[DFT (PBEsol)] InZr2(11-20) (P6_3/mmc, no. 194), t_film = 10.0 Å: work function = 4.19 eV
[DFT (PBEsol)] Au3Pd2La2 (C2/m, no. 12), neutral palladium vacancy (V_Pd), 28-atom supercell, referenced to the pure elements: formation energy = 1.12 eV
[r²SCAN+SOC] CaBaGe(100) (Pnma, no. 62), t_film = 8.5 Å: computed band gap = 0.00 eV
[MS0] AuCuCs2Cl6(100) (I4/mmm, no. 139), t_film = 14.2 Å: electron affinity = 4.76 eV